1. Li$_2$B$_2$Se$_5$ [C2/c, No. 15]: DFT-r2SCAN ρ 4.27 g/cm³, decomposition energy ΔE$_d$ (compound minus competing phases) -8 meV atom⁻¹, crystal binding energy relative to isolated atoms 3.74 eV per atom
2. CaZn2 [Imma]: DFT-r2SCAN ρ 4.59 g/cm³, decomposition energy ΔE$_d$ (compound minus competing phases) -35 meV atom⁻¹, crystal binding energy relative to isolated atoms 1.99 eV per atom, D(E$_F$) 0.46 per eV per atom
3. ordered Sr$_{0.5}$Ca$_{0.5}$O [R$\bar{3}$m, No. 166]: DFT-r2SCAN ρ 4.30 g/cm³, decomposition energy ΔE$_d$ (compound minus competing phases) 29 meV atom⁻¹, crystal binding energy relative to isolated atoms 5.45 eV per atom
4. TaNS [R$\bar{3}$m, No. 166]: DFT-r2SCAN ρ 7.80 g/cm³, decomposition energy ΔE$_d$ (compound minus competing phases) -62 meV atom⁻¹, crystal binding energy relative to isolated atoms 6.43 eV per atom
5. sulvanite Cu3NbS4 [P-43m]: DFT-r2SCAN ρ 4.14 g/cm³, decomposition energy ΔE$_d$ (compound minus competing phases) -60 meV atom⁻¹, crystal binding energy relative to isolated atoms 4.46 eV per atom
6. Ti2GeSi3 [Amm2]: DFT-r2SCAN ρ 4.77 g/cm³, decomposition energy ΔE$_d$ (compound minus competing phases) 49 meV atom⁻¹, crystal binding energy relative to isolated atoms 5.03 eV per atom, D(E$_F$) 0.24 per eV per atom
7. NaZr2Se3 [P-6m2]: DFT-PBEsol ρ 5.84 g/cm³, D(E$_F$) 0.71 per eV per atom
8. NaPdGeH [P4/nmm, No. 129]: DFT-r2SCAN ρ 5.30 g/cm³, crystal binding energy relative to isolated atoms 2.93 eV per atom, D(E$_F$) 0.222 per eV per atom
9. K$_2$PdH$_5$ [P4/mmm, No. 123]: DFT-r2SCAN ρ 2.51 g/cm³, decomposition energy ΔE$_d$ (compound minus competing phases) 28 meV atom⁻¹, crystal binding energy relative to isolated atoms 2.48 eV per atom, D(E$_F$) 0.08 per eV per atom
10. Ca$_3$Ni$_2$Se$_2$ [R$\bar{3}$m, No. 166]: DFT-r2SCAN ρ 4.23 g/cm³, crystal binding energy relative to isolated atoms 4.22 eV per atom
11. BaTe$_3$ [P$\bar{4}$2$_1$m, No. 113]: optB86b-vdW ρ 6.30 g/cm³, decomposition energy ΔE$_d$ (compound minus competing phases) -19 meV atom⁻¹
12. ThTe$_4$ [P4/nmm, No. 129]: rev-vdW-DF2 ρ 7.73 g/cm³, decomposition energy ΔE$_d$ (compound minus competing phases) 38 meV atom⁻¹, D(E$_F$) 0.47 per eV per atom
13. Pb$_2$OF$_2$ [C2/c, No. 15]: r2SCAN+rVV10 ρ 8.65 g/cm³, crystal binding energy relative to isolated atoms 4.19 eV per atom; vs experiment: Pb2OF2 (phase not stated): density = 8.16 g/cm³ (tetragonal)
14. Ir$_3$CdB$_4$ [P6$_3$/m, No. 176]: DFT-PBEsol ρ 14.05 g/cm³, D(E$_F$) 0.32 per eV per atom
15. AlB2-type MgB$_2$ [P6/mmm, No. 191]: DFT-r2SCAN ρ 2.66 g/cm³, D(E$_F$) 0.22 per eV per atom; vs experiment: density = 2.62 g/cm³ (theoretical (X-ray) density)
16. GaTi$_4$N$_3$ [P6$_3$/mmc, No. 194]: DFT-r2SCAN ρ 5.64 g/cm³, decomposition energy ΔE$_d$ (compound minus competing phases) -19 meV atom⁻¹, crystal binding energy relative to isolated atoms 6.15 eV per atom, D(E$_F$) 0.17 per eV per atom
17. ordered K$_{0.2}$Na$_{0.8}$Cl [I4/m, No. 87]: DFT-r2SCAN ρ 2.13 g/cm³, decomposition energy ΔE$_d$ (compound minus competing phases) 23 meV atom⁻¹, crystal binding energy relative to isolated atoms 3.27 eV per atom
18. PdAu$_2$ [Cmcm, No. 63]: DFT-r2SCAN ρ 16.69 g/cm³, decomposition energy ΔE$_d$ (compound minus competing phases) -3 meV atom⁻¹, crystal binding energy relative to isolated atoms 3.75 eV per atom, D(E$_F$) 0.29 per eV per atom
19. Li7AuN2 [Cmmm]: r2SCAN+rVV10 ρ 3.60 g/cm³, decomposition energy ΔE$_d$ (compound minus competing phases) 25 meV atom⁻¹, crystal binding energy relative to isolated atoms 2.92 eV per atom
20. YBrF$_2$ [R$\bar{3}$m, No. 166]: r2SCAN+rVV10 ρ 4.93 g/cm³, decomposition energy ΔE$_d$ (compound minus competing phases) -4 meV atom⁻¹, crystal binding energy relative to isolated atoms 5.64 eV per atom
21. Sr$_2$TiGeO$_6$ [Fm$\bar{3}$m, No. 225]: DFT-r2SCAN ρ 5.69 g/cm³, decomposition energy ΔE$_d$ (compound minus competing phases) 9 meV atom⁻¹, crystal binding energy relative to isolated atoms 5.90 eV per atom
22. LiPbSb [P4/nmm, No. 129]: DFT-r2SCAN ρ 7.16 g/cm³, decomposition energy ΔE$_d$ (compound minus competing phases) -13 meV atom⁻¹, crystal binding energy relative to isolated atoms 2.69 eV per atom
23. CsWF$_7$ [R3, No. 146]: DFT-r2SCAN ρ 4.95 g/cm³, decomposition energy ΔE$_d$ (compound minus competing phases) -95 meV atom⁻¹, crystal binding energy relative to isolated atoms 4.67 eV per atom
24. Th$_2$O$_2$Te [I4/mmm, No. 139]: DFT-PBEsol ρ 10.33 g/cm³, D(E$_F$) 0.67 per eV per atom